PBE0-D3(BJ)/SMD//B3LYP-D4 with no outer waters predicts that the substitution step from [Ta(H₃SiO₄)(OH)₄(H₂O)] + H₄SiO₄ to [Ta(H₃SiO₄)₂(OH)₃(H₂O)] + H₂O in water (ligand, in any protonation state: silicate) (remark: not checked against measurements, and ωB97M-V/SMD's mean absolute error on binding constants is 8.1 log units) has a log K_eq at 25 °C of 2.5.
PBE0-D3(BJ)/SMD//B3LYP-D4 with no outer waters gives the aqueous-phase ligand substitution step [TiO(C₂O₄)(OH)₂]²⁻ + C₂H₂O₄ ⇄ [Ti(C₂O₄)₂(OH)₂]²⁻ + H₂O (ligand, in any protonation state: oxalate) (remark: not checked against measurements, and ωB97M-V/SMD's mean absolute error on binding constants is 8.1 log units) a log K_eq at 25 °C of 17.7.
DLPNO-CCSD(T)/CBS//B3LYP-D4 plus ωB97M-V/SMD solvation with no outer waters predicts that the aqueous equilibrium [B(OH)3] + H2O2 ⇌ [B(HO2)(OH)2] + H2O (ligand, in any protonation state: peroxide) (remark: not checked against measurements, and ωB97M-V/SMD's mean absolute error on binding constants is 8.1 log units) has a log K_eq at 25 °C of -2.2.
ωB97M-V/SMD//B3LYP-D4 with 12 explicit outer waters plus a DLPNO-CCSD(T) correction found without them gives the substitution step from [NbO(OH)₃(H₂O)₂] + HF to [NbOF(OH)₂(H₂O)₂] + H₂O in water (remark: not checked against measurements, and ωB97M-V/SMD's mean absolute error on binding constants is 1.8 log units) a log K_eq at 25 °C of 6.8.
PBE0-D3(BJ)/SMD//B3LYP-D4 with 12 explicit outer waters gives the aqueous equilibrium [Sb(OH)3] + Cl⁻ + H⁺ ⇌ [SbCl(OH)2] + H2O (remark: not checked against measurements, and ωB97M-V/SMD's mean absolute error on binding constants is 1.8 log units) a log K_eq at 25 °C of -0.8.
ωB97M-V/SMD//B3LYP-D4 with 12 explicit outer waters predicts that the aqueous-phase ligand substitution step [SiO₂(OH)₂]²⁻ + HF ⇄ [SiO₂F(OH)]²⁻ + H₂O (remark: not checked against measurements, and ωB97M-V/SMD's mean absolute error on binding constants is 1.8 log units) has a log K_eq at 25 °C of 5.2 and a standard Gibbs free energy of reaction at 25 °C of -29.4 kJ mol⁻¹.
r2SCAN-D4/SMD//B3LYP-D4 with no outer waters predicts that the aqueous equilibrium [Hf(OH)4(H2O)2] + HF ⇌ [HfF(OH)3(H2O)2] + H2O (remark: not checked against measurements, and ωB97M-V/SMD's mean absolute error on binding constants is 8.1 log units) has a log K_eq at 25 °C of 12.6.
r2SCAN-D4/SMD//B3LYP-D4 with no outer waters predicts that the aqueous equilibrium [CrO2(OH)2] + HF ⇌ [CrO2F(OH)] + H2O (remark: not checked against measurements, and ωB97M-V/SMD's mean absolute error on binding constants is 8.1 log units) has a log K_eq at 25 °C of 1.6.
r2SCAN-D4/SMD//B3LYP-D4 with 12 explicit outer waters gives the aqueous equilibrium [BF2(OH)2]⁻ + HF ⇌ [BF3(OH)]⁻ + H2O (remark: not checked against measurements, and ωB97M-V/SMD's mean absolute error on binding constants is 1.8 log units) a log K_eq at 25 °C of 2.5.
PBE0-D3(BJ)/SMD//B3LYP-D4 with no outer waters and a literature proton hydration energy predicts that the reaction [Ge(OH)₄] + Cl⁻ + H⁺ ⇌ [GeCl(OH)₃] + H₂O in aqueous solution (remark: not checked against measurements, and ωB97M-V/SMD's mean absolute error on binding constants is 8.1 log units) has a log K_eq at 25 °C of 6.2.
r2SCAN-D4/SMD//B3LYP-D4 with no outer waters gives the aqueous equilibrium [SiO2(C2H3O2)(OH)]²⁻ + C2H4O2 + H2O ⇌ [Si(C2H3O2)2(OH)4]²⁻ (ligand, in any protonation state: acetate) (remark: not checked against measurements, and ωB97M-V/SMD's mean absolute error on binding constants is 8.1 log units) a log K_eq at 25 °C of 5.2.
ωB97M-V/SMD//B3LYP-D4 with 12 explicit outer waters gives the reaction [VO₂(H₂O)₄]⁺ + C₄H₆O₆ ⇌ [VO₂(C₄H₆O₆)(H₂O)₃]⁺ + H₂O in aqueous solution (ligand, in any protonation state: L-tartrate) (remark: not checked against measurements, and ωB97M-V/SMD's mean absolute error on binding constants is 1.8 log units) a log K_eq at 25 °C of -1.7 and a standard Gibbs free energy of reaction at 25 °C of 9.5 kJ mol⁻¹.
DLPNO-CCSD(T)/CBS//B3LYP-D4 plus ωB97M-V/SMD solvation with no outer waters predicts that the substitution step from [Zr(OH)₄(H₂O)₂] + C₂H₄O₂ to [Zr(C₂H₃O₂)(OH)₃(H₂O)₂] + H₂O in water (ligand, in any protonation state: acetate) (remark: not checked against measurements, and ωB97M-V/SMD's mean absolute error on binding constants is 8.1 log units) has a log K_eq at 25 °C of 4.6.
ωB97M-V/SMD//B3LYP-D4 with 12 explicit outer waters plus a DLPNO-CCSD(T) correction found without them predicts that the aqueous equilibrium [MoO2F3(OH)]²⁻ + HF ⇌ [MoO2F4]²⁻ + H2O (remark: not checked against measurements, and ωB97M-V/SMD's mean absolute error on binding constants is 1.8 log units) has a log K_eq at 25 °C of 3.7.
LC-ωPBE-D3(BJ)/SMD//B3LYP-D4 with no outer waters gives the aqueous-phase complexation reaction WO₂(OH)₂(H₂O)₂ + C₉H₇NO ⇌ WO₂(C₉H₆NO)(OH)(H₂O) + 2 H₂O (ligand, in any protonation state: 8-hydroxyquinolinate) (remark: not checked against measurements, and ωB97M-V/SMD's mean absolute error on binding constants is 8.1 log units) a log K_eq at 25 °C of 8.8.
DLPNO-CCSD(T)/CBS//B3LYP-D4 plus ωB97M-V/SMD solvation with no outer waters predicts that the aqueous-phase ligand substitution step [MoO₄]²⁻ + C₆H₆O₂ ⇄ [MoO₃(C₆H₄O₂)]²⁻ + H₂O (ligand, in any protonation state: catecholate) (remark: not checked against measurements, and ωB97M-V/SMD's mean absolute error on binding constants is 8.1 log units) has a log K_eq at 25 °C of 4.6.
LC-ωPBE-D3(BJ)/SMD//B3LYP-D4 with no outer waters gives the aqueous-phase complexation reaction TaO(OH)₃(H₂O)₂ + C₂H₄O₃ ⇌ Ta(C₂H₂O₃)(OH)₃(H₂O) + 2 H₂O (ligand, in any protonation state: glycolate) (remark: not checked against measurements, and ωB97M-V/SMD's mean absolute error on binding constants is 8.1 log units) a log K_eq at 25 °C of 11.2.
ωB97M-V/C-PCM//B3LYP-D4 with no outer waters gives the aqueous equilibrium [MoO2F2(OH)]⁻ + HF ⇌ [MoO2F3(H2O)]⁻ (remark: not checked against measurements, and ωB97M-V/SMD's mean absolute error on binding constants is 8.1 log units) a log K_eq at 25 °C of 6.7.
DLPNO-CCSD(T)/CBS//B3LYP-D4 plus ωB97M-V/SMD solvation with no outer waters predicts that the aqueous equilibrium [SiO(OH)3]⁻ + C2H4O2 ⇌ [Si(C2H3O2)(OH)4]⁻ (ligand, in any protonation state: acetate) (remark: not checked against measurements, and ωB97M-V/SMD's mean absolute error on binding constants is 8.1 log units) has a log K_eq at 25 °C of 0.7.
PBE0-D3(BJ)/SMD//B3LYP-D4 with 12 explicit outer waters predicts that the substitution step from [Zr(OH)₄(H₂O)₂] + H₃PO₄ to [Zr(HPO₄)(OH)₂(H₂O)₃] + H₂O in water (ligand, in any protonation state: phosphate) (remark: not checked against measurements, and ωB97M-V/SMD's mean absolute error on binding constants is 1.8 log units) has a log K_eq at 25 °C of 7.7.
r2SCAN-D4/SMD//B3LYP-D4 with no outer waters gives the aqueous equilibrium [BF(OH)2] + HF ⇌ [BF2(OH)(H2O)] (remark: not checked against measurements, and ωB97M-V/SMD's mean absolute error on binding constants is 8.1 log units) a log K_eq at 25 °C of 2.8.
ωB97M-V/SMD//B3LYP-D4 with no outer waters predicts that the aqueous equilibrium [MoO3(OH)]⁻ + H3PO4 + H2O ⇌ [MoO2(HPO4)(OH)(H2O)2]⁻ (ligand, in any protonation state: phosphate) (remark: not checked against measurements, and ωB97M-V/SMD's mean absolute error on binding constants is 8.1 log units) has a log K_eq at 25 °C of 0.7 and a standard Gibbs free energy of reaction at 25 °C of -4.0 kJ mol⁻¹.
LC-ωPBE-D3(BJ)/SMD//B3LYP-D4 with no outer waters predicts that the aqueous equilibrium [SiO(OH)3]⁻ + C2H2O4 ⇌ [Si(C2O4)(OH)3]⁻ + H2O (ligand, in any protonation state: oxalate) (remark: not checked against measurements, and ωB97M-V/SMD's mean absolute error on binding constants is 8.1 log units) has a log K_eq at 25 °C of 12.9.
r2SCAN-D4/SMD//B3LYP-D4 with no outer waters gives the substitution step from [Si(C₂H₃O₂)(OH)₃] + C₂H₄O₂ to [Si(C₂H₃O₂)₂(OH)₂] + H₂O in water (ligand, in any protonation state: acetate) (remark: not checked against measurements, and ωB97M-V/SMD's mean absolute error on binding constants is 8.1 log units) a log K_eq at 25 °C of -5.1.
PBE0-D3(BJ)/SMD//B3LYP-D4 with no outer waters gives the reaction [MoO₃(OH)]⁻ + C₆H₈O₇ ⇌ [MoO₂(C₆H₆O₇)(OH)]⁻ + H₂O in aqueous solution (ligand, in any protonation state: citrate) (remark: not checked against measurements, and ωB97M-V/SMD's mean absolute error on binding constants is 8.1 log units) a log K_eq at 25 °C of 6.6.
ωB97M-V/SMD//B3LYP-D4 with no outer waters and a literature proton hydration energy gives [Hf(OH)₄(H₂O)₂](aq) + C₂F₃O₂⁻(aq) + H⁺(aq) ⇌ [Hf(C₂F₃O₂)(OH)₃(H₂O)₂](aq) + H₂O (ligand, in any protonation state: trifluoroacetate) (remark: not checked against measurements, and ωB97M-V/SMD's mean absolute error on binding constants is 8.1 log units) a log K_eq at 25 °C of 6.3 and a standard Gibbs free energy of reaction at 25 °C of -35.7 kJ mol⁻¹.
ωB97M-V/SMD//B3LYP-D4 with no outer waters predicts that the substitution step from [Ru(HO₂)(OH)₃(H₂O)₂] + H₂O₂ to [Ru(HO₂)₂(OH)₂(H₂O)₂] + H₂O in water (ligand, in any protonation state: peroxide) (remark: not checked against measurements, and ωB97M-V/SMD's mean absolute error on binding constants is 8.1 log units) has a log K_eq at 25 °C of 2.9 and a standard Gibbs free energy of reaction at 25 °C of -16.4 kJ mol⁻¹.
ωB97M-V/SMD//B3LYP-D4 with no outer waters and a literature proton hydration energy gives [TaO(OH)₃(H₂O)₂](aq) + CH₃O₃S⁻(aq) + H⁺(aq) ⇌ [Ta(CH₃O₃S)(OH)₄(H₂O)](aq) + H₂O (ligand, in any protonation state: methanesulfonate) (remark: not checked against measurements, and ωB97M-V/SMD's mean absolute error on binding constants is 8.1 log units) a log K_eq at 25 °C of 3.5 and a standard Gibbs free energy of reaction at 25 °C of -19.9 kJ mol⁻¹.
ωB97M-V/SMD//B3LYP-D4 with no outer waters predicts that the substitution step from [B(OH)₃] + H₃PO₄ to [B(H₂PO₄)(OH)₂] + H₂O in water (ligand, in any protonation state: phosphate) (remark: not checked against measurements, and ωB97M-V/SMD's mean absolute error on binding constants is 8.1 log units) has a log K_eq at 25 °C of -2.5 and a standard Gibbs free energy of reaction at 25 °C of 14.3 kJ mol⁻¹.
DLPNO-CCSD(T)/CBS//B3LYP-D4 plus ωB97M-V/SMD solvation with no outer waters gives the aqueous equilibrium [WO3(OH)]⁻ + C2H2O4 ⇌ [WO2(C2O4)(OH)(H2O)]⁻ (ligand, in any protonation state: oxalate) (remark: not checked against measurements, and ωB97M-V/SMD's mean absolute error on binding constants is 8.1 log units) a log K_eq at 25 °C of 9.5.
ωB97M-V/C-PCM//B3LYP-D4 with no outer waters and a literature proton hydration energy predicts that the aqueous equilibrium [Hf(OH)2(H2O)6]²⁺ + HSO4⁻ + H⁺ ⇌ [Hf(SO4)(H2O)7]²⁺ + H2O (ligand, in any protonation state: sulfate) (remark: not checked against measurements, and ωB97M-V/SMD's mean absolute error on binding constants is 8.1 log units) has a log K_eq at 25 °C of -1.3.
r2SCAN-D4/SMD//B3LYP-D4 with no outer waters and a literature proton hydration energy predicts that the exchange equilibrium [PtCl₂(OH)₄]^2- + Cl^- + H^+ <=> [PtCl₃(OH)₃]^2- + H₂O in aqueous medium (remark: not checked against measurements, and ωB97M-V/SMD's mean absolute error on binding constants is 8.1 log units) has a log K_eq at 25 °C of 14.4.